Computed values

## silicon (100)-(2×1) surface, dimer dangling bonds each saturated by one H, reaction Si-H* + AlCl3 → Si-AlCl2* + HCl (ligand exchange on a hydrogen-ended surface), slab model with a 1.18 nm² lateral cell
transition-state theory on ωB97M-V//r²SCAN+rVV10 results
remark: not checked against measurements; the products lie above the transition state
log10 of the rate constant in s⁻¹ from the adsorbed state at 300 °C: -1.7
log10 of the rate constant in s⁻¹ from the adsorbed state at 400 °C: 0.5

## SiH3Cl adsorbed at the bare (0001) face of α-Al2O3, coverage 0.73 per nm², reacted: split into SiH3 (on O) and Cl (on Al), 1 Si-Cl bond opened
ωB97M-V//r²SCAN+rVV10 results
remark: not checked against measurements; other products may be lower
reaction energy for chemisorption from the gas, with reaction at the surface (negative = exothermic): -2.03 eV

## a single Co adatom on Rh(100)
r²SCAN+rVV10 results
remark: this method missed its lab check on barriers; the program warned about an electronic state
lowest hopping diffusion barrier: 0.812 eV
exchange diffusion barrier with a surface atom: 1.292 eV

## pristine Cu(111), reaction RuO4 → RuO3* + O* at a full inhibitor layer of trichloro(propyl)silane (bound by Si(nPr)Cl3 → SiC3H7Cl2* + Cl*; 2.0 per nm²), 1.48 nm² of surface per supercell
optB88-vdW//r²SCAN+rVV10 results
remark: not checked against measurements; from a constrained structure, not a true saddle; the inhibitors move aside, over an unknown barrier; the top may be a constrained point on the way into the layer
transition-state level, with the zero of energy at the separated reactants: -0.41 eV
shift of the transition-state energy by the inhibitor, inhibited less uninhibited surface, each at its best site: 1.48 eV

## wurtzite-structure AlN alloyed with Y at 8.33% cation-site occupancy, Y atoms filling entire columns along c, Al44Y4N48 periodic cell, no epitaxial constraint, relaxed lattice, free of domain walls
HSE06 results
remark: the same calculation in r2SCAN+rVV10 missed its lab check
d33: 6.1 pm/V
d31: -2.6 pm/V
d15: -3.4 pm/V
thin-film piezoelectric coefficient d33,f along c, substrate-clamped: 4.46 pm/V

## the gas-phase dissociative electron attachment e⁻ + Si(SiH3) → Si + SiH3⁻
PBE0-D3(BJ)//ωB97X-D3(BJ) results
remark: not checked against measurements
thermochemical threshold Eth(0 K): 1.20 eV

## gas-phase dissociative ionization e⁻ + BMeI2 → BMeI⁺ + I + 2 e⁻
r²SCAN-D4//ωB97X-D3(BJ) results
remark: not checked against measurements
thermochemical threshold Eth(0 K): 10.00 eV

## a-In-Ga-O (cation ratio In:Ga = 1:1), Ga atom (bonded to 4 O; 2.74 Å from the defect) at an O vacancy holding two H (charge +2; as one H on metal and a hydroxyl; the missing O was bonded to 1 In and 2 Ga; nearest metals Ga at 1.6 Å, In at 2.1 Å, Ga at 2.7 Å, Ga at 3.0 Å and In at 3.2 Å)
r²SCAN results
remark: not checked against measurements; a learned potential made the glass; without the cell's charged background, about 0.2 eV higher per unit of positive charge; with the core hole its sign may differ
Ga 1s XPS binding energy shift (initial-state approximation) referenced to the mean of all Ga sites in the defect-free film: 0.16 eV
ΔEB(Ga 1s, initial state) with respect to the same site in the defect-free cell: 0.34 eV

## amorphous HfO2 with 6.7 OH per nm², HfCl4 adsorbed on a full inhibitor layer of bis(dimethylamino)dimethylsilane (bound by SiMe2(NMe2)2 + H* → SiC4H12N* + C2H7N; 1.7 per nm²), 1.19 nm² cell
r²SCAN+rVV10 results
remark: one patch of a glass that a learned potential made
closest approach of the molecule's Cl to any surface Hf atom: 2.66 Å
closest approach of the molecule's Hf to any surface O atom: 2.11 Å
Δz of the precursor's Hf from the undisturbed layer's top heavy atom, positive above it: -3.2 Å
net Bader charge of the adsorbed molecule: -0.16 e

## AuCl⁻ + C2H4 channel of dissociative attachment to AuCl(C2H4) in the gas phase
CCSD(T)//ωB97X-D3(BJ) results
remark: not checked against measurements
thermochemical threshold Eth(0 K): -0.08 eV

## Si0.5Ge0.5(100)-(2×1) slab with one Cl adsorbed on each atom of the surface dimers, SiH2Cl2 adsorbed, 1.22 nm² slab cell, gas phase at 10 Pa
transition-state theory on ωB97M-V//r²SCAN+rVV10 results
remark: not checked against measurements; one random arrangement of the alloy
log10 θ_mol,eq (fractional, non-reactive) at 250 °C: -9.5

## trimolybdenum silicide (Mo3Si) [#223], native Mo interstitial (Mo_i)
PBEsol + transition-state theory with r²SCAN vibrations results
remark: the same calculation in r2SCAN missed its lab check on diffusion in compounds; its lowest form is Mo on Si's site plus Si interstitial
lg D of the migrating defect, D in cm² s⁻¹, 300 °C: -10.0

## OH-terminated α-cristobalite SiO2(101), 4.9 single SiOH/nm², reaction O-SiMe3* + SiH(NMe2)3 → O-SiH(NMe2)2* + SiMe3(NMe2) (inhibitor's displacement; following O-H* + SiMe3(NMe2) → O-SiMe3* + HNMe2; the grafted Si is bonded to one O of the surface), slab model with a 1.63 nm² lateral cell
r²SCAN+rVV10 results
transition-state interatomic distance of the Si–O bond made in the reaction: 2.40 Å
transition-state interatomic distance of the Si–N bond made in the reaction: 1.98 Å
d(Si–O) at the TS (bond cleaved): 1.95 Å
d(Si–N) at the TS (bond cleaved): 1.86 Å
lower bound on the imaginary vibrational wavenumber of the transition state: 69 cm^-1

## anatase polymorph of TiO2 with 2 O-site vacancies and substitution of 4 Ti by Y per 8 formula units, most stable of the configurations tested, unstressed C2/c structure, axes as in ideal anatase with a ≤ b, single-domain constant-strain values at 0 K
r²SCAN+rVV10 with PBEsol's Born charges and ε∞ results
remark: this method missed its lab check; the anatase cell is probably only metastable; the anatase cell is partly reconstructed
large-signal εr (E ∥ b, ±1 MV/cm): 15.7
ΔPb from 0 to 1 MV/cm (E ∥ b): 1.30 μC cm⁻²
ESD at 1 MV/cm along b: 0.65 J/cm³

## Zn-site-doped ZnO (P63mc, [Lu]/([Lu]+[Zn]) = 2.78%, N_Lu = 1.2×10²¹ cm⁻³), regularly spaced neutral dopants, constrained to the pristine r2SCAN cell, no SO coupling
r²SCAN results
remark: not checked against measurements
Fermi level position above the CBM: 1.200 eV

## surface reaction AlH2(CH3)_ads → AlH2_ads + CH3_ads at the Al/Sc-terminated (111) surface of Al3Sc
r²SCAN+rVV10//rev-vdW-DF2 results
remark: this method puts whole depositions too far uphill
reaction energy E_rxn, non-interacting separate adsorbates: 0.23 eV

## rutile-phase TiO2 containing 2 Al in place of Ti and 1 vacant O site per 8 formula units, lowest arrangement found, (101) film at 0% biaxial strain, space group Cm, the ideal rutile cell's axes, single domain at 0 K and fixed strain
LDA results
remark: the same calculation in r2SCAN+rVV10 missed its lab check; r2SCAN+rVV10 missed a lab check of how strain shifts anatase's soft mode; undoped rutile TiO2 comes out much too soft
out-of-plane ΔP at 1 MV/cm (softer polarity): 5.13 μC cm⁻²
electrostatic energy density stored at 1 MV/cm in the dielectrically softer direction along the film normal: 2.56 J/cm³

## gas-phase dissociative ionization e⁻ + Ta(NEtMe) → Ta + NEtMe⁺ (rearranged) + 2 e⁻
PBE0-D3(BJ)//ωB97X-D3(BJ) results
remark: not checked against measurements; an atom's spin-orbit lowering may be too small
thermochemical threshold Eth(0 K): 8.81 eV

## gas-phase reaction AlMeCl2(OH2) → AlMeCl2 + H2O
ωB97M-V//PBE0-D3(BJ) results
remark: this method missed its lab check
ΔH_diss(298 K) of the bond: 98.4 kJ mol⁻¹
reaction free energy at 298 K and 1 bar: 57 kJ mol⁻¹
reaction free energy at 500 K and 1 bar: 30 kJ mol⁻¹
reaction free energy at 700 K and 1 bar: 3 kJ mol⁻¹

## complex formation equilibrium [Ru(H2O)6]³⁺ + C5H7NO4²⁻ ⇄ [Ru(C5H8NO4)(OH)(H2O)3]⁺ + 2 H2O in aqueous medium, ligand, in any protonation state: L-glutamate
ωB97M-V/SMD//B3LYP-D4 with no outer waters results
remark: this method missed its lab check; the method's mean absolute error on like measurements is 8.1 log units
log K for binding at 25 °C: 39.4
standard molar Gibbs energy of reaction at 25 °C: -224.8 kJ mol⁻¹

## an O dangling bond (backed by one Si) with added H near the interface of SiO2 on Si(110), 5.8 Å into the amorphous SiO2 from interface 1
HISS results
remark: one site in one model; shallow levels aren't counted; a lower structure may be missing
defect charge stable across the Si bandgap: 0.00 e

## amorphous Si3N4 with 4.3 NH2 and 4.3 NH per nm², reaction [C2H3O2]* + WCl5 → Cl* + [C2H3O2]WCl4 at a full inhibitor layer of acetic acid (bound by AcOH + NH2* → C2H3O2* + NH3; 4.3 per nm²), less one molecule per cell,, 1.16 nm² cell, gas at 10 Pa
transition-state theory on optB88-vdW//r²SCAN+rVV10 results
remark: not checked against measurements; its edge-sharing tetrahedra may be unusually reactive; one patch of a glass that a learned potential made; the slab has a lower form; with estimated vibrations
log10 of the net rate per site in s⁻¹ at 250 °C, for this reaction in the absence of competing ones: -6.6
log10 of the net rate per site in s⁻¹ at 400 °C, for this reaction in the absence of competing ones: -5.4
log10 of the net rate per site in s⁻¹ at 550 °C, for this reaction in the absence of competing ones: -4.6

## the gas-phase reaction HfCl3(NiPr2) → HfCl3 + NiPr2
a collision-limit estimate on ωB97M(2)//PBE0-D3(BJ) results
remark: not checked against measurements
log10 of an upper bound on the high-pressure rate constant in s⁻¹ at 200 °C: -26.2
log10 of an upper bound on the high-pressure rate constant in s⁻¹ at 300 °C: -18.2
log10 of an upper bound on the high-pressure rate constant in s⁻¹ at 400 °C: -12.5

## wet-chemical oxidation by aqueous HO2⁻ of the Si-Si bond of SiH(OH)-Si on a Si(100)-like edge of a 10-atom Si cage cluster passivated with H, reactants plus 3 explicit H2O, etchant conc. 1 M, multistep oxidative route
LC-ωPBE-D3(BJ)/SMD//B3LYP-D4 results
remark: this method missed its lab check
Gibbs free energy of the reactant complex relative to the separated reactants at 25 °C: -15.5 kJ mol⁻¹
ΔG‡(TS1) vs. separated reactants (Si–O formation, 25 °C): 28.8 kJ mol⁻¹
ΔGIM relative to the sum of the isolated reactants (adduct intermediate, T = 25 °C): 3.2 kJ mol⁻¹
relative Gibbs energy of TS2 at 25 °C (forming Si-O, breaking Si-Si and O-O, transferring H, separated reactants = 0): 32.2 kJ mol⁻¹
Gibbs energy ΔG of the post-reactive complex relative to the reactants at infinite separation (25 °C): -498.6 kJ mol⁻¹